Simulation summary

zirconium(IV) sulfide (Fd-3m) | DFT (r2SCAN) | electrons per atom (filled shells, Zr 4d) 2.6 | electrons per atom (filled shells, S 3p) 4.6 | band centre from the valence band top (filled shells, S 3p) -2.14 eV
Dy3CuSnS7 (P6_3) | DFT (r2SCAN) | mean Bader charge (Dy) 1.99 e | mean Bader charge (Cu) 0.38 e | mean Bader charge (Sn) 1.62 e | mean Bader charge (S) -1.14 e
TaNbCS2 (P3m1) | r2SCAN+rVV10 | states at the Fermi level 0.28 per eV per atom
La2Rh4SnAs3 (P-4m2) | DFT (r2SCAN) | interband ε2 (3 eV) 12 | interband ε2 (5 eV) 9.4